Formula; Space group; System; Method; Remark; Result
BaFe2ZrO6; No. 123; -; PET-OMat-S (machine-learned potential); -; bulk modulus 147 GPa
CoAg2; No. 225; -; r2SCAN meta-GGA; doubtful: it includes the strain energy of another functional's geometry; formation energy from the elements 0.59 eV per atom
Ta2AsP; Imm2; -1% biaxial strain in the (001) plane; r2SCAN meta-GGA; -; "a 3.331 Å; unit cell dimension b 3.368 Å; unit-cell edge length c 11.69 Å; mass per unit volume 11.85 g/cm^3; mean nearest-neighbor separation 2.541 Å; minimum distance from P to its nearest neighbors 2.518 Å"
hafnium orthosilicate (HfSiO4); No. 187; (0001) biaxial strain, ε∥ = -4.5%, ε⊥ = 0; DFT (PBEsol); -; "mean nearest-neighbor separation 1.649 Å; minimum distance from Hf to its nearest neighbors 1.862 Å; maximum first-shell Hf–neighbour separation r_max 1.885 Å"